reaction Ru(EtCp)2* → Ru(EtCp)* + (EtCp)* on Ru(0001) precovered with 5.0 O per nm², 1.59 nm² cell | RPBE//rev-vdW-DF2 (remark: a lower path, on which other bonds change too, may exist; the path may rise further; only an estimate, as no saddle converged; the reactant is unbound in this method, so this means little) | forward barrier E_a,fwd, referenced to the adsorbed reactant: 2.06 eV
the reaction CH3CH* → CH2CH* + H* on Mo(321) | r2SCAN+rVV10//rev-vdW-DF2 (remark: the same calculation in rev-vdW-DF2 missed its lab check) | forward barrier E_a,fwd, referenced to the adsorbed reactant: 0.20 eV
CCHCHCO(ads) → CHCHC(ads) + CO(ads) on Rh(111) | rev-vdW-DF2 (remark: this method missed its lab check) | forward barrier E_a,fwd, referenced to the adsorbed reactant: 0.87 eV
Si-transfer step from adsorbed SiSiSi to the Ir(211) surface, SiSiSi* → Si₂* + Si* | rev-vdW-DF2 (remark: this method missed its lab check; an adsorbate's atoms are at most weakly bonded to each other; the barrier may be too low, as DFT didn't follow the whole path) | forward barrier E_a,fwd, referenced to the adsorbed reactant: 0.51 eV
reaction cyclo[CCHCHCHCH]* → cyclo[CCCHCHCH]* + H* on Al/Sc-terminated Al3Sc(111) precovered with 13.8 Al per nm², 1.16 nm² cell | RPBE//rev-vdW-DF2 | forward barrier E_a,fwd, referenced to the adsorbed reactant: 1.07 eV | transition-state energy relative to that on the clean surface, both referenced to the gas phase: 0.20 eV
the reaction Zr(CH3NCH2)(N(CH3)2)2(Cp)* → Zr(N(CH3)2)2(Cp)* + CH3NCH2* on Si-terminated ZrSi2(021) (axes c < a < b) | rev-vdW-DF2 (remark: this method missed its lab check) | forward barrier E_a,fwd, referenced to the adsorbed reactant: 1.12 eV